With DFT-LDA, we obtain for perovskite BaZrO3:Hf (4 Hf_Zr per 8 f.u.) (stress-free crystal modeled by one SQS with P2/m symmetry, pseudocubic lattice constants a ≤ b ≤ c) (remark: not checked against measurements; its symmetry isn't settled) a lattice parameter a of 4.130 angstrom, a lattice parameter b of 4.130 angstrom, a lattice parameter c of 4.148 angstrom, a V/f.u. of 70.74 Å^3 and an average M–X–M angle between connected octahedra of 173.1 degrees.